Crystal & Space group & System & Method & Remark & Result \\
\hline
trigonal Cr$_2$PdTe$_6$ (chromium palladium telluride) & P$\bar{3}$1m, No. 162 & under uniaxial strain of +1% in the [11$\bar{2}$0] direction & PBEsol+DMFT & - & largest lasting magnetic moment of any d shell in the paramagnetic regime 3.142 Bohr magnetons; largest instantaneous d-shell magnetic moment 3.398 Bohr magnetons \\
tetragonal Mn$_2$Cu$_3$ intermetallic & I4/mmm, No. 139 & lattice fixed to that of Mn$_2$Au$_3$ & PBEsol+DMFT & - & largest lasting magnetic moment of any d shell in the paramagnetic regime 3.938 Bohr magnetons; largest instantaneous d-shell magnetic moment 4.005 Bohr magnetons \\
tetragonal ZrNi$_2$Si$_5$ (zirconium nickel silicide) & I4/mmm, No. 139 & - & PBEsol+DMFT & - & largest lasting magnetic moment of any d shell in the paramagnetic regime 0.049 Bohr magnetons; largest instantaneous d-shell magnetic moment 0.957 Bohr magnetons; QP mass enhancement 1.066 \\
trigonal CaMgCo$_2$Si$_2$ (calcium magnesium cobalt silicide) & P$\bar{3}$m1, No. 164 & pressure: 9 GPa & PBEsol+DMFT & - & largest lasting magnetic moment of any d shell in the paramagnetic regime 0.175 Bohr magnetons; largest instantaneous d-shell magnetic moment 1.315 Bohr magnetons; QP mass enhancement 1.298 \\
monoclinic ZrV$_2$Te$_4$ (zirconium vanadium telluride) & Cm, No. 8 & - & PBEsol+DMFT & - & largest lasting magnetic moment of any d shell in the paramagnetic regime 3.006 Bohr magnetons; largest instantaneous d-shell magnetic moment 3.216 Bohr magnetons \\
orthorhombic YMnGe$_2$ (yttrium manganese germanide) & Cmcm, No. 63 & - & PBEsol+DMFT & not the ground state & largest lasting magnetic moment of any d shell in the paramagnetic regime 2.181 Bohr magnetons; largest instantaneous d-shell magnetic moment 2.672 Bohr magnetons \\
monoclinic Co$_2$Ni$_3$ intermetallic & C2/m, No. 12 & - & PBEsol+DMFT & - & largest lasting magnetic moment of any d shell in the paramagnetic regime 1.064 Bohr magnetons; largest instantaneous d-shell magnetic moment 1.686 Bohr magnetons; QP mass enhancement 2.502 \\
orthorhombic Ti$_3$MoGa$_2$ intermetallic & Cmmm, No. 65 & - & PBEsol+DMFT & - & largest lasting magnetic moment of any d shell in the paramagnetic regime 0.130 Bohr magnetons; largest instantaneous d-shell magnetic moment 1.700 Bohr magnetons; QP mass enhancement 1.166 \\
tetragonal Fe$_6$GaCd intermetallic & P4/mmm, No. 123 & lattice fixed to that of Fe$_6$GaIn & PBEsol+DMFT & - & largest lasting magnetic moment of any d shell in the paramagnetic regime 2.211 Bohr magnetons; largest instantaneous d-shell magnetic moment 2.537 Bohr magnetons \\
tetragonal Nb$_4$CrOsB$_4$ (niobium chromium osmium boride) & P4/m, No. 83 & - & PBEsol+DMFT & - & largest lasting magnetic moment of any d shell in the paramagnetic regime 0.089 Bohr magnetons; largest instantaneous d-shell magnetic moment 1.805 Bohr magnetons; QP mass enhancement 1.076 \\
cubic Ba$_2$PtNiS$_6$ (barium platinum nickel sulfide) & Fm$\bar{3}$m, No. 225 & pressure: 1 GPa & PBEsol+DMFT & - & largest lasting magnetic moment of any d shell in the paramagnetic regime 0.108 Bohr magnetons; largest instantaneous d-shell magnetic moment 1.056 Bohr magnetons; QP mass enhancement 1.042 \\
TiNbCo4 & P4122 & - & PBEsol+DMFT & - & largest lasting magnetic moment of any d shell in the paramagnetic regime 0.299 Bohr magnetons; largest instantaneous d-shell magnetic moment 1.768 Bohr magnetons; QP mass enhancement 1.457 \\
tetragonal MnFe$_3$Al$_4$ intermetallic & P4/mmm, No. 123 & - & PBEsol+DMFT & - & largest lasting magnetic moment of any d shell in the paramagnetic regime 2.116 Bohr magnetons; largest instantaneous d-shell magnetic moment 2.642 Bohr magnetons \\
trigonal W$_2$CrSe$_4$Te$_2$ & P3m1, No. 156 & - & PBEsol+DMFT & - & largest lasting magnetic moment of any d shell in the paramagnetic regime 0.194 Bohr magnetons; largest instantaneous d-shell magnetic moment 2.136 Bohr magnetons \\
cubic Ba$_2$CaMnO$_6$ (barium calcium manganese oxide) & Fm$\bar{3}$m, No. 225 & - & PBEsol+DMFT & - & largest lasting magnetic moment of any d shell in the paramagnetic regime 1.195 Bohr magnetons; largest instantaneous d-shell magnetic moment 2.138 Bohr magnetons; QP mass enhancement 1.771 \\
Y2Ir2Co & Immm & at 15 GPa & PBEsol+DMFT & - & largest lasting magnetic moment of any d shell in the paramagnetic regime 0.799 Bohr magnetons; largest instantaneous d-shell magnetic moment 1.589 Bohr magnetons; QP mass enhancement 1.852 \\
orthorhombic MnFe$_2$Ge$_3$ (manganese iron germanide) & Cmmm, No. 65 & - & PBEsol+DMFT & - & largest lasting magnetic moment of any d shell in the paramagnetic regime 2.265 Bohr magnetons; largest instantaneous d-shell magnetic moment 2.762 Bohr magnetons \\
CoNi2Pd & P4/mmm & - & PBEsol+DMFT & - & largest lasting magnetic moment of any d shell in the paramagnetic regime 1.363 Bohr magnetons; largest instantaneous d-shell magnetic moment 1.791 Bohr magnetons; QP mass enhancement 2.906 \\
orthorhombic BaCuSO & Pmmm, No. 47 & under uniaxial strain of -0.75% in the [001] direction & PBEsol+DMFT & - & largest lasting magnetic moment of any d shell in the paramagnetic regime 0.006 Bohr magnetons; largest instantaneous d-shell magnetic moment 0.368 Bohr magnetons; QP mass enhancement 1.002 \\
CoFeMn$_{3}$Ge$_{3}$ & P6$_{3}$22 & - & PBEsol+DMFT & - & largest lasting magnetic moment of any d shell in the paramagnetic regime 2.705 Bohr magnetons; largest instantaneous d-shell magnetic moment 3.088 Bohr magnetons \\
hexagonal VSn intermetallic & P6/mmm, No. 191 & (10$\bar{1}$0) in-plane biaxial strain of +1% & PBEsol+DMFT & - & largest lasting magnetic moment of any d shell in the paramagnetic regime 0.519 Bohr magnetons; largest instantaneous d-shell magnetic moment 1.995 Bohr magnetons; QP mass enhancement 1.593 \\
tetragonal Zr$_2$FeRh intermetallic & P4/mmm, No. 123 & - & PBEsol+DMFT & - & largest lasting magnetic moment of any d shell in the paramagnetic regime 0.731 Bohr magnetons; largest instantaneous d-shell magnetic moment 1.832 Bohr magnetons; QP mass enhancement 1.708 \\
NbSe & P63/mmc & - & PBEsol+DMFT & - & largest lasting magnetic moment of any d shell in the paramagnetic regime 0.141 Bohr magnetons; largest instantaneous d-shell magnetic moment 1.731 Bohr magnetons; QP mass enhancement 1.149 \\
rhombohedral MnTe$_2$ (manganese telluride) & R$\bar{3}$m, No. 166 & (0001) in-plane biaxial strain of -2.4% & PBEsol+DMFT & - & largest lasting magnetic moment of any d shell in the paramagnetic regime 2.965 Bohr magnetons; largest instantaneous d-shell magnetic moment 3.228 Bohr magnetons \\
cubic Mn$_3$Pt intermetallic & Pm$\bar{3}$n, No. 223 & - & PBEsol+DMFT & not the ground state & largest lasting magnetic moment of any d shell in the paramagnetic regime 3.687 Bohr magnetons; largest instantaneous d-shell magnetic moment 3.817 Bohr magnetons \\
FeCoAl4O8 & F-43m & - & PBEsol+DMFT & not the ground state & largest lasting magnetic moment of any d shell in the paramagnetic regime 3.839 Bohr magnetons; largest instantaneous d-shell magnetic moment 3.860 Bohr magnetons \\
rhombohedral ZrW$_3$CrN$_5$ (zirconium tungsten chromium nitride) & R3m, No. 160 & - & PBEsol+DMFT & - & largest lasting magnetic moment of any d shell in the paramagnetic regime 2.779 Bohr magnetons; largest instantaneous d-shell magnetic moment 3.026 Bohr magnetons \\
trigonal SrFe$_2$S$_6$ (strontium iron sulfide) & P$\bar{3}$1m, No. 162 & - & PBEsol+DMFT & - & largest lasting magnetic moment of any d shell in the paramagnetic regime 0.326 Bohr magnetons; largest instantaneous d-shell magnetic moment 1.726 Bohr magnetons; QP mass enhancement 1.269 \\
L12 TiCo3 & Pm-3m & -1.5% uniaxial strain along [111] & PBEsol+DMFT & - & largest lasting magnetic moment of any d shell in the paramagnetic regime 0.303 Bohr magnetons; largest instantaneous d-shell magnetic moment 1.618 Bohr magnetons; QP mass enhancement 1.591 \\
monoclinic HgMnSSe & Cm, No. 8 & lattice fixed to that of HgZnSSe & PBEsol+DMFT & - & largest lasting magnetic moment of any d shell in the paramagnetic regime 4.512 Bohr magnetons; largest instantaneous d-shell magnetic moment 4.555 Bohr magnetons \\
Ni$_{6}$MnTiSc$_{4}$ & P$\bar{3}$m1 & - & PBEsol+DMFT & - & largest lasting magnetic moment of any d shell in the paramagnetic regime 3.036 Bohr magnetons; largest instantaneous d-shell magnetic moment 3.299 Bohr magnetons \\
perovskite FeTiO3 & Pnma & - & PBEsol+DMFT & not the ground state & largest lasting magnetic moment of any d shell in the paramagnetic regime 3.840 Bohr magnetons; largest instantaneous d-shell magnetic moment 3.862 Bohr magnetons \\